Computed values

Task: estimate the r2SCAN+rVV10 with HSE06 band edges result for cubic GaSb(110) on top of orthorhombic ScAlO3(001).
Answer: hole barrier from GaSb into ScAlO3 3.82 eV and electron barrier from ScAlO3 into GaSb -2.10 eV

Q: What does HSE06 hybrid DFT give for cubic GaAs(100) on top of tetragonal ZnSnAs2(100), lattice match 3 (remark: not checked against measurements)?
A: The hole barrier from GaAs into ZnSnAs2 is -0.21 eV and the electron barrier from ZnSnAs2 into GaAs is 0.46 eV.